crystal  space group  case  method  third-order force as a percentage of the second-order force for classical thermal displacements  percentage contribution of four-phonon processes to the scattering of heat-carrying phonons  coherence contribution to lattice thermal conductivity in percent
CaNi2F6  P-31m  300 K  r2SCAN+U  21  8  5
MgCdS2  R-3m  at 300 K  r²SCAN  23  11  13
Mg2ZnWN4  I-42m  600 K  r²SCAN  21  9  2
LuZnPO  R-3m  300 K  r²SCAN  18  7  3
Lu5Y3O12  I212121  300 K  r²SCAN  14  2  5
Ho2HfS5  Pnma  300 K  r²SCAN  15  4  9
orthorhombic Y2TiO5  -  600 K  r²SCAN  20  6  20
RbAuBr2Cl2  C2/c  300 K  r2SCAN+rVV10  21  16  30
BaNi2(AsO4)2  R-3  600 K  r2SCAN+U  22  15  21
RbDyS2  R-3m  at 300 K  r2SCAN+rVV10  20  11  2
CrNbF6  P-1  300 K  r2SCAN+U  22  25  15
Cr2VSe4  C2/m  600 K  r²SCAN  25  10  4